{"compound": "monoclinic ScGaAl₂N₄", "space_group": "Cm, No. 8", "system": "uniaxial [010] strain of -1.5%", "method": "PET-MAD-S 1.6 (machine-learned potential)", "strain energy per atom [meV per atom]": 2.212, "tension-positive uniaxial stress [GPa]": -4.093}
{"compound": "monoclinic hafnia", "space_group": "P2₁/c, No. 14", "system": "biaxially strained by +2.4% in the (001) plane, cell otherwise fixed", "method": "r2SCAN", "remark": "doubtful", "strain energy per atom [meV per atom]": 21.83}
{"compound": "cubic tin disulfide", "space_group": "Fd3̄m, No. 227", "system": "(001) biaxial strain, ε = +0.75%", "method": "PBE", "strain energy per atom [meV per atom]": 0.480, "⟨σ_∥⟩ (tension positive) [GPa]": 0.457}
{"compound": "MgPd3", "space_group": "Cmmm", "system": "-3.6% uniaxial strain along [001]", "method": "PBE", "remark": "doubtful", "strain energy per atom [meV per atom]": 5.916}